We ran DFT (r2SCAN) on trigonal HgSbS2 (P3m1, no. 156) (constrained to the HgSbSe2 lattice) (remark: doubtful) and found that its near-Fermi-level density of states (DOS, window half-width ≈ 0.2 eV) is 0.725 states/eV per atom and its Fermi velocity averaged over the Fermi surface is 1.987 10⁵ m/s.